DFT results

MFM capacitor at V = 0 (film: Pca21 ZrO₂ (001), both electrodes: VN (111) with V termination), 8 cation monolayers, rocksalt VN epitaxially strained to the ferroelectric, atomically sharp interfaces, monodomain, P referenced to the Fm-3m fluorite phase
functional: RPBE on r2SCAN+rVV10 geometries
remark: the same calculation in r2SCAN+rVV10 missed its lab check; the electrode is strained by up to 5.0%; includes any change in the interface's bonding
change in the interfacial barrier EC − EF on ferroelectric switching (P away from minus toward the electrode): -0.39 eV

tetragonal P4mm PbTiO₃ (001) grown on a SrO-terminated SrRuO₃(001) bottom electrode and capped with a Pd(001) top electrode, in short circuit, 17 cation planes thick, ending in TiO2, cubic perovskite SrRuO3 and fcc Pd strained to fit the film, abrupt single-domain model, at the bottom electrode
functional: RPBE on r2SCAN+rVV10 geometries
remark: the same calculation in r2SCAN+rVV10 missed its lab check; sensitive to spin; a band edge is near the Fermi level in r2SCAN+rVV10, so carriers may spill into the film; carriers spilled into the film in r2SCAN+rVV10, so barriers and fields reflect a pinned band edge, not the interface; includes any change in the interface's bonding
change in the interfacial barrier EC − EF on ferroelectric switching (P away from minus toward the electrode): 1.52 eV